Simulation summary

- orthorhombic Ca₄AgSnN₂ in No. 38, uniaxial [001] strain of +2.4%, laterally clamped: PET-OMAD-S (machine-learned potential) energy relative to the unstrained cell 2.678 meV/atom, uniaxial stress, positive in tension 1.647 GPa
- tetragonal Hf₄Cr₂IrRh in No. 123: SevenNet-l3i5 (machine-learned potential) formation energy -0.53 eV per atom
- cubic Cs₃SO₄H in No. 215, +2% axial strain in the [111] direction: HSE06 volume 24.4 Å³ per atom
- orthorhombic HfO₂ in No. 31, sheared by +1.12% between the [100] and [010] axes: PET-OMAD-S+D3(BJ) (machine-learned potential) energy relative to the unstrained cell 0.425 meV/atom, shear stress 1.124 GPa
- monoclinic Sc₂TlInSe₄ in No. 10: r2SCAN volume 25.8 Å³ per atom
- monoclinic Mg₄HgPbSe₄Te₂ in No. 8, ε_biax = +3% in the (010) plane: CHGNet 0.3.0 (machine-learned potential) energy relative to the unstrained cell 3.319 meV/atom, mean in-plane stress, positive in tension 0.643 GPa
- orthorhombic CaB₂O₄ in No. 66: SCAN (remark: doubtful) hole mass (harmonic mean over directions) 1.369 m_e
- KGdSSe in R3m: r2SCAN computed band gap 2.15 eV
- tetragonal AgScTe₂ in No. 122: TM volume 33.2 Å³ per atom
- monoclinic HfTa₂Pt₂S₁₀ in No. 12, at 4.5 GPa: LDA volume 17.3 Å³ per atom
- monoclinic Rb₂K₂AgAuP₂ in No. 6: M06 computed smallest direct gap 2.448 eV
- Pt5Sn2 in P4/mmm, +1% uniaxial strain along [110]: PET-OMat-S (machine-learned potential) energy relative to the unstrained cell 0.967 meV/atom, uniaxial stress, positive in tension 1.637 GPa
- cubic NaUO₃ in No. 221: HISS net magnetic moment 0.20 μB per atom
- orthorhombic W₃MoO₁₂ in No. 47, ε_biax = +0.8% in the (010) plane: r2SCAN (remark: doubtful) mean electron effective mass 0.26 electron masses
- GaAl5P5Sb in P3m1, on the lattice of GaAl5P5As: HSE06 computed smallest direct gap 1.022 eV
- tetragonal Ca₄Ir₄Ga₂SiGe in No. 107: PBEsol volume 20.1 Å³ per atom
- triclinic AgBiS in No. 1: PET-OMat-S (machine-learned potential) lowest optical phonon at the zone centre (negative if imaginary) 23.40 cm⁻¹
- UZn2P2O10 in C2/m: PBEsol bulk modulus 86 GPa
- tetragonal CaO₂ in No. 139, at 8 GPa: HSE06+BSE binding energy of the lowest direct exciton 1.507 eV, refractive index at 589 nm with excitons 1.908 [experiment: CaO2 (tetragonal, I4/mmm) at ambient pressure: refractive index 1.895 (at 589 nm)]
- monoclinic Cd₃BeS₂Te₂ in No. 6, ε_biax = -1.5% in the (001) plane: LC-ωPBE computed smallest direct gap 6.086 eV
- trigonal Si₃C₂Sn in No. 156: r²SCAN+D3(BJ)-ATM+SOC density of states within about 0.4 eV of the Fermi level 0.108 states/eV per atom
- NbMoSnC in P-3m1: PBEsol formation energy -0.30 eV per atom
- Ca3Cd2Ge4 in C2/m: r2SCAN density of states within about 0.2 eV of the Fermi level 0.177 states/eV per atom
- triclinic Zr₄N₄AtI₃ in No. 2: r²SCAN+D3(BJ) formation energy -1.78 eV per atom
- ZrAuSn in P63mc: SCAN+rVV10 (remark: doubtful: it includes the strain energy of another functional's geometry) energy relative to the Pnma structure -3.95 meV/atom
- orthorhombic AgC₆F₅ in No. 63, sheared by +1.12% between the [001] and [100] axes: GLLB-SC hole mass (harmonic mean over directions) 1.267 m_e
- β-Cr2N in P-31m: HISS computed band gap 0.00 eV [experiment: band gap 0 eV (metallic, no gap)]
- rhombohedral Pt₂Pb₅ in No. 166: HSE06 density of states within about 0.2 eV of the Fermi level 0.482 states/eV per atom, shear modulus (Hill average) 19.00 GPa, Young's modulus (Hill average) 52.07 GPa, elastic constant C11 94.64 GPa, elastic constant C12 54.79 GPa, elastic constant C13 57.61 GPa
- cubic ZrNbMn₄ in No. 216, AFM ↑↑↓↓: PBEsol net magnetic moment 0.00 μB per atom
- orthorhombic Nb₃Zr₂W₃ in No. 71: HSE06 density of states within about 0.2 eV of the Fermi level 0.773 states/eV per atom
- monoclinic Cu₂HgSiSeS₂Te in No. 8: r2SCAN formation energy -0.35 eV per atom
- Pb2Sn2SSe3 in P4mm: PBEsol lowest optical phonon at the zone centre (negative if imaginary) 24.70 cm⁻¹